amorphous HfO2 with 6.7 OH per nm², inhibitor layer of hexanethiol (bound by HexSH + OH* → C6H13S* + H2O), 1.19 nm² cell
functional: ωB97M-V//r2SCAN+rVV10
remark: r2SCAN+rVV10 missed its lab check on layers' densities and losses; one patch of a glass that a learned potential made
stepwise reaction energy per added molecule for a coverage increase from 0 to 0.8 molecules/nm²: -0.45 eV
stepwise reaction energy per added molecule for a coverage increase from 0.8 to 1.7 molecules/nm²: -0.42 eV
stepwise reaction energy per added molecule for a coverage increase from 1.7 to 2.5 molecules/nm²: 0.02 eV
stepwise reaction energy per added molecule for a coverage increase from 2.5 to 3.3 molecules/nm²: -0.09 eV

acetone adsorbed on amorphous SiO2 with 4.1 Si-CH3 per nm², coverage 0.69 per nm², reacted: C4H9O (with CH3 from the surface, on Si)
functional: RPBE-D3//r2SCAN+rVV10
remark: not checked against measurements; one small patch, and a learned potential made the glass; other products may be lower
reactive adsorption energy from the gas (negative if exothermic): -1.27 eV

adsorbate-free W(110), surface W atom (bonded to 10 W, and to N of the adsorbate; 0.1 Å above the adsorbate-free surface's top heavy atom; one of 2 alike) beside reacted Sn(NMe2)4 (split into C4H12N2Sn (on W) and 2 × C2H6N (on W)), adsorption density 0.88 nm⁻²
functional: RPBE ΔSCF on r2SCAN+rVV10 geometries
remark: its lab check passed, but had no case like this; other products may be lower
W 4f7/2 BE (vs. E_F, one-point calibration to experiment): 31.20 eV
W 4f7/2 BE shift from the substrate signal: -0.19 eV

aqueous-phase hydrolysis of the Si-O linkage by H3O⁺ in the SiF3-OSi(OH)F2 cluster representing SiO2, 3 additional explicit H₂O, etchant at 1 mol L⁻¹, associative reaction path
functional: r2SCAN-D4/SMD//B3LYP-D4
remark: this method missed its lab check; the change with temperature is unreliable; probably too high, as the hydronium must stay beside the bond
log10 of the Eyring rate constant per bond (s⁻¹) at 80 °C and 1 M etchant: 2.2
log10 of the Eyring rate constant per bond (s⁻¹) at 160 °C and 1 M etchant: 2.2

gaseous CHFBr2, name: dibromofluoromethane
functional: ωB97M-V//ωB97X-D3(BJ)
Br 4p character of the excess-electron orbital in the fragmented anion: 91 %
C 2p character of the excess-electron orbital in the fragmented anion: 6 %
root-mean-square (RMS) radius of the attached electron's orbital in the fragmented anion: 1.8 Å

rutile GeO2 [P42/mnm], interstitial Ga, in the lowest form on its migration path
functional: DFT-r2SCAN
remark: a rival form or path lies close; not checked against measurements
relaxation volume in charge state +3 with the Fermi level at the valence band maximum: 21.1 Å^3
relaxation volume in charge state +3 with the Fermi level at the conduction band minimum: 45.8 Å^3

amorphous Ta2O5 with 4.7 OH per 100 Å² of surface, reaction O-H* + Hf(MeCp)2Me(OMe) → O-Hf(MeCp)2(OMe)* + CH4 (Hf(MeCp)2Me(OMe) = methoxo(methyl)bis(methylcyclopentadienyl)hafnium), A = 1.27 nm², P = 10 Pa
functional: transition-state theory on rev-vdW-DF2//r2SCAN+rVV10
remark: this method missed its lab check on sticking probabilities; one patch of a glass that a learned potential made; the slab has a lower form
log10 of the back-reaction rate constant in s⁻¹ at 250 °C: -7.4
log10 of the reaction probability per surface collision at 250 °C: 0.0

3C-SiC [F-43m], Ga on C's site
functional: DFT-HSE06
d_NN(Ga–Si) at q = 0: 2.16 Å
off-centre displacement of the Ga atom at charge 0: 0.07 Å
d_NN(Ga–Si) at q = -1: 2.15 Å
off-centre displacement of the Ga atom at charge -1: 0.00 Å